Calculated properties

amorphous phosphosilicate with a 1:8 phosphorus-to-silicon atom ratio (represented by Si32P4O74), reaction P-O + H2S → P-SH + H-O of one molecule with one P-O bond, at one 1.59 Å bond picked for a low transition state and for a low product, with the attacked P bonded to 4 O, and the leaving O to 1 P and 1 Si at an angle of 136° to the bond, in the product / r2SCAN+rVV10 (remark: the glass is a bond-switching model) / d(P–O) between the attacked and leaving atoms 3.08 Å / internuclear distance r between the attacked phosphorus and the sulfur of the attacking molecule 2.06 Å / S(molecule)–H(transferred) distance 4.48 Å / O(leaving)–H(transferred) distance 0.98 Å